Computed values

compound; space group; case; theory; remark; result
AgAl4Se7; Pmn21; -; r2SCAN+rVV10; -; "average Bader charge of Ag 0.33 e; average Bader charge of Al 2.22 e; average Bader charge of Se -1.31 e"
KNa2IrCl6; R3, No. 146; 193Ir Mössbauer spectrum; r2SCAN+rVV10; -; δ(Ir) relative to metallic Ir -2.10 mm/s
Pd5Sn; Cmme, No. 67; -; DFT-r2SCAN; metallic, and in good metals electrons carry most of the heat; "B/G ratio 3.65; compressional wave velocity 4.53 km s⁻¹; transverse acoustic velocity 2.03 km s⁻¹; average speed of sound 2.29 km s⁻¹; θD 273 K; minimum lattice thermal conductivity κ_min 0.77 W/mK"
La10Sn3Bi3; P-62m; -; DFT-r2SCAN; -; ΔEf -0.92 eV atom⁻¹
Li3Cr3GeO8; R-3m, No. 166; -; r2SCAN+U; -; "E above hull 22 meV per atom; mass per unit volume 4.45 g cm⁻³"
Sc3HfZn4; P4/mmm, No. 123; -; DFT-r2SCAN; -; "occupation n_3d per Sc atom 2.2; DOS-weighted average of E − EF over occupied Sc 3d states -1.60 eV; occupation n_5d per Hf atom 3.6; DOS-weighted average of E − EF over occupied Hf 5d states -1.91 eV; occupation n_3d per Zn atom 9.9; DOS-weighted average of E − EF over occupied Zn 3d states -7.28 eV"
K2HgZnAs2; P-6m2; -; r2SCAN+rVV10; -; volume per atom 27.6 Å^3/atom
BaCaBr4; P2/c, No. 13; -; r2SCAN+rVV10; -; "E above hull 27 meV per atom; E_coh per atom 4.13 eV atom⁻¹; mass per unit volume 3.96 g cm⁻³"
C22H24N2NiO8; P-1; -; r2SCAN+rVV10; -; "EFG Vzz (N) -7.00 ×10²¹ V/m²; electric field gradient asymmetry η at the nitrogen nucleus 0.22; absolute value of eQV_zz/h at the nitrogen nucleus 3.46 MHz; highest NQR transition frequency for N 2.79 MHz; EFG Vzz (Ni) -2.46 ×10²¹ V/m²; electric field gradient asymmetry η at the nickel nucleus 0.89"
Mg5NiAg6; Immm, No. 71; -; DFT-r2SCAN; -; volume per atom 17.1 Å^3/atom
C20H10O18Sm2; P-1, No. 2; -; r2SCAN+rVV10; -; "average Bader charge of Sm 2.35 e; average Bader charge of H 0.43 e; average Bader charge of C 0.69 e; average Bader charge of O -1.27 e"
Mg3Ni2Sn; Fd-3m, No. 227; -; DFT-r2SCAN; -; "occupation n_3d per Ni atom 9.1; DOS-weighted average of E − EF over occupied Ni 3d states -1.72 eV; occupation n_5s per Sn atom 1.6; DOS-weighted average of E − EF over occupied Sn 5s states -8.22 eV; occupation n_5p per Sn atom 3.6; DOS-weighted average of E − EF over occupied Sn 5p states -3.75 eV"